Compound & Space group & System & Theory & Remark & Result \\
\hline
MnCoIr$_{4}$Al$_{2}$ & No. 123 & - & r2SCAN meta-GGA & - & bulk elastic modulus 244 GPa \\
Be$_{2}$GaGeON$_{3}$ & No. 31 & temperature: 300, grain: 20 & Boltzmann equation in PET-OMAD, on a structure that the potential relaxed and DFT didn't & - & mean phonon thermal conductivity κ$_{ph}$ at room temperature from the Peierls-Boltzmann equation with a learned interatomic potential 11.70 W/m·K; lattice thermal conductivity along the most conductive direction at room temperature from the Boltzmann transport equation with a machine-learned potential 14.47 W/m·K; min. principal κ$_{L}$ (300 K, BTE, MLIP) 9.58 W/m·K; κ$_{ph}$ anisotropy ratio (max/min, 300 K, MLFF + BTE) 1.51; orientation-averaged phonon thermal conductivity at room temperature excluding phonon-isotope scattering (BTE with MLIP force constants) 11.95 W/m·K; mean ratio of phonon linewidth to phonon frequency at room temperature from the Boltzmann equation with MLIP force constants 1.62 % \\
BaMg$_{3}$Al$_{2}$Si$_{2}$O$_{10}$F$_{2}$ & No. 5 & temperature: 300 & Boltzmann equation in r²SCAN & - & directionally averaged lattice thermal conductivity κ$_{L}$ at room temperature from the r2SCAN phonon BTE 4.60 W/m·K; smallest principal value of the lattice thermal conductivity tensor at room temperature calculated with the r²SCAN functional 1.89 W/m·K; lattice thermal conductivity anisotropy κ$_{max}$/κ$_{min}$ at room temperature (r2SCAN) 3.2; mode-averaged phonon linewidth normalized by frequency at room temperature with the r2SCAN meta-GGA 1.5 %; ratio of coherence conductivity κ$_{c}$ to total lattice thermal conductivity κ$_{L}$ at room temperature (BTE with the r2SCAN functional) 11.16 % \\
Sm$_{2}$Hf$_{2}$O$_{7}$ pyrochlore & - & - & HSE06 hybrid DFT & 4f levels left out & calculated band-gap energy 5.2 eV \\
CuB6TeSe & Aea2 & - & r2SCAN meta-GGA & - & cell volume per atom 14 A^3/atom \\
TlBaLaSi$_{3}$O$_{9}$ & No. 2 & - & r2SCAN meta-GGA & - & formation energy per atom -3.1 eV/atom \\
Ca2SnO4 & Pbam & wavelength: 193, thickness: 2000, diameter: 80, bias: 5, gap: HSE06, bands: semilocal & HSE06, with r²SCAN's spin-orbit correction & - & calculated band gap energy E$_{g}$ of the photodiode material 4.55 eV \\
ScSb & F-43m & - & HSE06+D3, of the electrons alone, at long wavelengths & - & birefringence 0.000; RI 2.798 \\